Computed values

- AgCr5S8 (P21/m): r2SCAN mean Bader basin volume (Ag) 23.8 Å³, mean Bader basin volume (Cr) 9.5 Å³, mean Bader basin volume (S) 23.0 Å³
- NbV3(PO4)6 (P1): HSE06 sizes of the largest moments within atomic spheres (V) 0.79 μB
- corundum-type Lu2S3: r2SCAN hole mass (in the ab plane) 1.0 m_e, hole mass (along c) 1.1 m_e
- RbNiPS4 (I4/mcm): r2SCAN+rVV10 quadrupole coupling size (S) 26.5 MHz, highest NQR line (S) 14.3 MHz